Q: What does RPBE give for a slab model of the (311) surface of aluminium (thickness ≈ 11 Å, In substituted for the outermost Al) (remark: doubtful)?
A: The workfunction is 3.57 eV.

Task: estimate the DFT (PBE) result for a Cu$_2$Ni(100) slab [Immm, orthorhombic] (thickness t = 6.2 Å) (remark: doubtful: it includes the strain energy of another functional's geometry).
Answer: surface energy per unit area 1.81 J m⁻²

Q: What does DFT (PBEsol) give for substitutional In on the Mn site in a sheet of NiMnCl$_4$ (doped with 25% indium)?
A: The ionisation energy is 5.26 eV.

Task: estimate the MS2 result for a neutral Ga self-interstitial in ordered Ga$_{0.5}$Al$_{0.5}$P [P$\bar{4}$m2, tetragonal] (32-atom cell, μ$_i$ = μ$_i$(pure element)) (remark: doubtful: it includes the strain energy of another functional's geometry).
Answer: E$_f$ 4.22 eV

Task: estimate the r2SCAN meta-GGA result for a cadmium monoxide(110) slab [F$\bar{4}$3m, cubic] (thickness t = 10.6 Å).
Answer: calculated smallest direct gap 0.629 eV
In the lab, bulk CdO (Fm-3m) shows a smallest direct gap of 2.3 eV (approximate).

Task: estimate the DFT (PBEsol) result for AgNa$_4$Cl$_3$Br$_2$ [Immm, orthorhombic].
Answer: ε$_s$ 8.8

Task: estimate the DFT (PBE) result for a TaTiSi$_4$(110) slab [F222, orthorhombic] (thickness t = 4.2 Å).
Answer: workfunction 4.08 eV

Q: What does r2SCAN meta-GGA give for the neutral O interstitial in beta-trigermanium tetranitride (28-atom cell, Ge-rich growth conditions) (remark: doubtful: it includes the strain energy of another functional's geometry)?
A: The E$_f$ is 1.22 eV.

Task: estimate the r2SCAN+D3(BJ) result for a two-dimensional structure of Sn$_2$SSe$_2$Te [Pm, monoclinic] (2-layer-thick film) (remark: doubtful).
Answer: CBM depth below vacuum 5.63 eV

Q: What does MACE-MPA-0 (machine-learned potential) give for ordered Sn$_{0.25}$Ge$_{0.75}$ [P3m1, trigonal]?
A: The cell volume per atom is 26.3 Å³ per atom.

Q: What does HSE06 hybrid DFT give for ordered AlSb$_{0.5}$As$_{0.5}$ [P3m1, trigonal]?
A: The calculated band gap is 1.01 eV.

Q: What does TPSS give for substitutional Mg on the Al site (site 1 of 2) in Al$_2$Hg$_3$S$_6$ [R3, rhombohedral] (site fraction 1/6)?
A: The calculated widest band gap in the vicinity of the Fermi level is 1.303 eV and the calculated highest occupied to lowest unoccupied eigenvalue gap is 0.000 eV.

Q: What does DFT (PBE) give for a Fe2P-type dipalladium silicide(10$\bar{1}$0) slab (thickness t = 17.0 Å)?
A: The DOS near E$_F$ (about ±0.2 eV) is 0.233 states/eV per atom.

Task: estimate the DFT (PBEsol) result for an ε-iron monosilicide(001) slab (thickness t = 6.6 Å) (remark: doubtful).
Answer: workfunction 4.69 eV

Task: estimate the DFT (PBEsol) result for the (010) surface of LuYNi2In [Amm2] (5.7 Å film).
Answer: average nearest-neighbor distance ⟨d$_{NN}$⟩ 2.573 Å, distance between the top and bottom atomic planes of the slab 3.990 Å and minimum atomic pair distance r$_{min}$ 2.423 Å

Task: estimate the r2SCAN meta-GGA result for FeNb$_4$Si [P4/mcc, tetragonal].
Answer: cell volume per atom 16.0 Å³ per atom

Q: What does DFT (PBEsol) give for an Al$_2$ScInO$_6$(010) slab [P2$_1$/c, monoclinic] (thickness t = 7.7 Å)?
A: The ionisation energy is 6.31 eV.

Task: estimate the PET-OMat-S (machine-learned potential) result for a neutral Th antisite on the Al site (12-fold site) in Al$_8$Cr$_4$Th [I4/mmm, tetragonal] (26-atom cell, μ$_i$ = μ$_i$(pure element)).
Answer: E$_f$ 2.38 eV

Task: estimate the DFT (PBEsol) result for lutetium orthoaluminate [R$\bar{3}$c, rhombohedral].
Answer: largest normal-mode wavenumber at the simulation cell's Brillouin-zone center 772.6 cm-1

Task: estimate the DFT-LDA result for a neutral vacant Se site in a sheet of gallium monoselenide (-0.8% in-plane biaxial strain, 36-atom supercell).
Answer: ionisation energy 5.61 eV

Task: estimate the DFT (PBEsol) result for a Ti$_2$N$_2$O(010) slab [Cmc2$_1$, orthorhombic] (thickness t = 6.0 Å).
Answer: ionisation energy 4.83 eV

Task: estimate the PET-OMat-S (machine-learned potential) result for Au$_2$Sc$_3$CsTe$_6$ [C2/m, monoclinic].
Answer: bulk elastic modulus 31 GPa

Task: estimate the DFT (PBEsol) result for the (10-10) surface of hcp Ru [P63/mmc] (14.0 Å film).
Answer: average nearest-neighbor distance ⟨d$_{NN}$⟩ 2.611 Å, distance between the top and bottom atomic planes of the slab 12.22 Å and minimum atomic pair distance r$_{min}$ 2.592 Å

Q: What does PET-OMat-S (machine-learned potential) give for CoNiGeSi [P21/m]?
A: The cell volume per atom is 12.7 Å³ per atom.